Computed values

Crystal  Space group  Case  Functional  Long-wavelength birefringence in the independent-particle approximation with spin-orbit coupling
Cs2PoI6  Fm-3m  gap: HSE06, wavelength: 589, thickness: 500  PBE with spin-orbit coupling, by independent particles and with the shift to HSE06's gap, at long wavelengths  0.000